First-principles data

TM predicts that AlZr2Hf (I4/mmm) has a formation energy per atom of -0.2 eV per atom.
HSE06 predicts that Ag2MgSr (R-3m) has a formation energy per atom of -0.2 eV per atom.
r2SCAN+rVV10 gives Ga5InBAs7 (R3m) a formation energy per atom of -0.3 eV per atom.
RPA@r2SCAN predicts that RbCsS (F-43m) (remark: doubtful: it includes the strain energy of another functional's geometry) has a formation energy per atom of -1.3 eV per atom.
MACE-MPA-0 (machine-learned potential) gives CdZn5MgTe7 (Cm) a formation energy per atom of -0.5 eV per atom.
HSE06 predicts that ZrZnGa2 (P4/mmm) has a formation energy per atom of -0.6 eV per atom.
TM predicts that InLiC (F-43m) has a formation energy per atom of 0.4 eV per atom.
r2SCAN+rVV10+SOC gives Pb3MgS3Se (R3m) a formation energy per atom of -0.8 eV per atom.
r2SCAN+rVV10 predicts that Ag3AuSn (Cm) (remark: doubtful: it includes the strain energy of another functional's geometry) has a formation energy per atom of 0.0 eV per atom.
SevenNet-l3i5 (machine-learned potential) predicts that CuNaSc2O4 (R-3m) (1 + 1 superlattice) has a formation energy per atom of -2.5 eV per atom.
r2SCAN+rVV10 predicts that SiSb2Se4 (R-3m) has a formation energy per atom of -0.2 eV per atom.
SCAN+rVV10 predicts that HfZnO3 (R-3) (remark: doubtful: the cell isn't fully relaxed) has a formation energy per atom of -2.9 eV per atom.
r²SCAN gives WBaSe4 (I4_1/a) a formation energy per atom of -1.0 eV per atom.
optB88-vdW gives AgIrCu2 (Pmmm) a formation energy per atom of 0.2 eV per atom.
r²SCAN predicts that tetragonal IrV has a formation energy per atom of -0.6 eV per atom.
GGA-PBEsol gives AlTiB4 (P6/mmm) (1 + 1 superlattice) a formation energy per atom of -0.5 eV per atom.
AM05 predicts that Mo5Ta3 (C2) (remark: doubtful: it includes the strain energy of another functional's geometry) has a formation energy per atom of -0.1 eV per atom.
LAK gives AgAuCa2 (P4/mmm) a formation energy per atom of -0.5 eV per atom.
r²SCAN predicts that TaSc6SbO2 (Fm-3m) has a formation energy per atom of -1.4 eV per atom.
r2SCAN+SOC gives RhZn2Ga (P63/mmc) a formation energy per atom of -0.4 eV per atom.
vdW-DF3-opt1 predicts that AlGa2BAs4 (P3m1) has a formation energy per atom of -0.1 eV per atom.
LDA predicts that ordered In0.4Ga0.6P0.2As0.8 (R3m) has a formation energy per atom of -0.3 eV per atom.
LDA predicts that ordered Mg0.25Hg0.5Zn0.25Te (I-42m) has a formation energy per atom of -0.4 eV per atom.
LDA gives Sn2ZnMnO6 (R3) (remark: doubtful: it includes the strain energy of another functional's geometry) a formation energy per atom of -1.8 eV per atom.
r2SCAN+SOC gives Zr2Ta4C3 (P31m) a formation energy per atom of -0.7 eV per atom.
SCAN predicts that In2Ga4PSb5 (P3m1) has a formation energy per atom of -0.1 eV per atom.
r²SCAN predicts that ordered ZrS0.5SeTe0.5 (P3m1) (remark: doubtful: it includes the strain energy of another functional's geometry) has a formation energy per atom of -1.5 eV per atom.
PET-OMat-S+D3(BJ) (machine-learned potential) gives ordered Hf0.6Zr0.4S1.2Se0.8 (P3m1) a formation energy per atom of -1.5 eV per atom.
rVV10 gives Lu2S3 (Pnma) a formation energy per atom of -2.1 eV per atom.
HSE06 gives TaHf3C4 (I4/mmm) (remark: doubtful: it includes the strain energy of another functional's geometry) a formation energy per atom of -1.0 eV per atom.
SevenNet-l3i5+D3(BJ) (machine-learned potential) predicts that Hg2Zn3MgO6 (Pm) has a formation energy per atom of -1.2 eV per atom.
RPA@r2SCAN predicts that AlAsSiSe (P3m1) has a formation energy per atom of -0.5 eV per atom.